Crystal; Space group; System; Functional; Remark; Change in the rigid work of separation per Se atom (from the pure crystal's) [eV]; Peak traction (in rigid separation, estimated at r2SCAN's peak opening) [GPa]; Relative change in the peak traction (from the pure crystal's, estimated at r2SCAN's peak opening) [%]
MoSi2; I4/mmm; cleavage through a sheet of Se on Si sites in the (001) plane, C11b structure, 2.44 Se per nm² or 1 per 4 primitive cells of the plane, neutral cell, cut between atomic planes 1.33 Å apart, with Si outermost on both sides; RPBE on rescaled r²SCAN geometries; not checked against measurements; -2.57; 26.9; -16.3